Crystal	Space group	Case	Functional	Remark	Result
diamond cubic Si	Fd-3m, No. 227	tellurium–aluminum complex (Te_Si–Al_Si), charge 0, spin 1/2, about C3v symmetry, nucleus: Te with 3 Si at 2.62 Å and 1 Al at 2.69 Å, part of the defect, 2.62 Å from the atom with the most spin	PBEsol on HSE06 geometries	the cell is far too small for this state	net spin on the atom (in its Voronoi cell) 0.028 electrons
interstitial H near the interface of SiO2 on the polar faces of GaN	-	4.8 Å into the GaN from interface 2, the N face, (000-1), of GaN against SiO2, bonded to 1 N at charge +1, bonded to 3 Ga at charge -1	r2SCAN	one site in one model; a metastable level in HSE06; the same calculation in HSE06 missed its lab check	transition level above valence band of GaN (0/-1) 1.45 eV
bilayer of MoSSe (S-Mo-Se from the bottom) on MoSSe (Se-Mo-S from the bottom) sliding from AbA BcB to AbA CaC stacking	-	layers pressed together at 2 GPa, registry given from bottom to top, anions as capital letters	LDA	not checked against measurements	2D elastic constant C11 of one layer 135.2 N/m; 2D elastic constant C12 of one layer 29.4 N/m
Ni2Si	Pnma, No. 62	Co2Si prototype, b < a < c setting, pure shear stress on (010) along [001], other strains free to relax	r2SCAN	-	volume change (at 21% shear strain) 1.2 %; volume change (at 24.5% shear strain) 1.2 %
In-Zn-O in the amorphous phase (In:Zn at. ratio 2:1)	-	Zn atom (bonded to 4 O; 3.10 Å from the defect) at an O vacancy holding one H (charge +1; as H on metal; the missing O was bonded to 3 In; nearest metals In at 2.1 Å, In at 2.2 Å, In at 2.5 Å, Zn at 3.1 Å and Zn at 3.1 Å)	r2SCAN	such values missed their lab check; a learned potential made the glass; the sign means little, as η is near 1	quadrupole coupling C_Q of ⁶⁷Zn -18.9 MHz; field-gradient asymmetry η 0.95
third transition state in the aqueous cleavage of the Si-C bond of SiF3-CH2NH2 (a cluster model of a low-k film, as made or after a plasma) by HF	-	3 further explicit waters, etchant at 1 mol/L, associative path; at this point: Si-C breaks and H transfer	B3LYP-D4/C-PCM	-	Si-C distance (bond to the leaving group) 2.330 Å; magnitude of the imaginary frequency 1485 cm-1
(101) surface of α-cristobalite SiO2 with 4.9 Q³ silanols/nm²	-	band of the torsion of OH bonded to Hf (one mode per cell) at the reacting site before the step Hf-O-H* + GaMe3 → Hf-O-GaMe2* + CH4 (earlier: HfCl4 binds at O-H and loses Cl as HCl, then H2O replaces the grafted group's Cl with OH, releasing HCl (three times)), simulation cell of 1.6 nm²	PBEsol	not checked against measurements; less sure, as it couples to atoms that were held; rough, from few k-points	infrared intensity (per cell, summed over both in-plane directions) 9.2 km/mol
MoCl5(hmds)(g) → MoCl5(g) + hmds(g)	-	hmds: bis(trimethylsilyl)amido	PBE0-D3(BJ)//ωB97X-D3(BJ)	not checked against measurements; the double hybrid and the other functionals disagree	bond dissociation energy at 0 K 1.39 eV